Simulation summary

[GLLB-SC] monoclinic ordered AlP0.5As0.5 in #8: calculated smallest direct gap = 2.904 eV